First-principles data

hybrid DFT (HSE06) gives V_O with NH added, near the amorphous SiO₂/amorphous InGaZnO₄ interface (3.3 Å into the amorphous InGaZnO4 from interface 1) (remark: one site in one model; a metastable level; the passivant doesn't stay bonded at the defect; includes a wider rearrangement of the stack; an unsure charge correction; its depth differs with its charge; this method missed its lab check) a thermodynamic charge-state transition energy (+6/+5) measured from the valence band top of amorphous InGaZnO₄ of 1.55 eV and a thermodynamic charge-state transition energy (+5/+4) measured from the valence band top of amorphous InGaZnO₄ of 1.16 eV. hybrid DFT (HSE06) gives substitutional C on an O site with added F near the amorphous HfO₂/amorphous InGaZnO₄ interface (0.9 Å into the amorphous InGaZnO4 from interface 1) (remark: one site in one model; one charge is only metastable; the glass itself may hold the carrier; includes a wider rearrangement of the stack; an unsure charge correction; this method missed its lab check) a thermodynamic charge-state transition energy (+5/+3) measured from the valence band top of amorphous InGaZnO₄ of 3.19 eV and a thermodynamic charge-state transition energy (+3/+1) measured from the valence band top of amorphous InGaZnO₄ of 3.54 eV. hybrid DFT (HSE06) predicts that V_O + N near the interface of a-Al₂O₃ on a-InGaZnO₄ (2.5 Å into the amorphous InGaZnO4 from interface 2) (remark: one site in one model; the defect moves or rebonds away from this site; an unsure charge correction; this method missed its lab check) has a thermodynamic charge-state transition energy (+5/+4) measured from the valence band top of amorphous InGaZnO₄ of 1.34 eV.